First-principles data

Calculations on La<sub>4</sub>Ag<sub>3</sub>In<sub>2</sub> (C2/m, no. 12) with r2SCAN yield a partial DOS of La 5d states at E<sub>F</sub> per eV and La atom of 0.95, a partial DOS of La 4f states at E<sub>F</sub> per eV and La atom of 0.083, a partial DOS of Ag 4d states at E<sub>F</sub> per eV and Ag atom of 0.040, a partial DOS of In 5s states at E<sub>F</sub> per eV and In atom of 0.034 and a partial DOS of In 5p states at E<sub>F</sub> per eV and In atom of 0.32.